First-principles data

crystal	system	method	remark	lower limit of log10 of the uptake-rate ratio Ru(0001)/SiO₂ at 250 °C	upper bound on log10 of the uptake-rate ratio, Ru(0001) to SiO₂, at 250 °C
bare Ru(0001) vs. a-SiO₂ (4.1 OH/nm²)	initial uptake of triethylaluminium after the inhibitor (dimethylamino)trimethylsilane (100 Pa; a full layer wherever it stays), precursor pressure at the surface 10 Pa	transition-state theory on optB88-vdW//r²SCAN+rVV10 (no better than guessing on published processes)	r2SCAN+rVV10 missed its lab check on sticking probabilities; first steps on ideal surfaces, not a film's selectivity; one patch of a glass that a learned potential made; the limits are for a further step that takes 1 s or no time; the slab has a lower form; this approach missed its lab check on selectivity; uptake on Ru(0001) is rough; uptake on SiO2 may be too high	8.1	10.8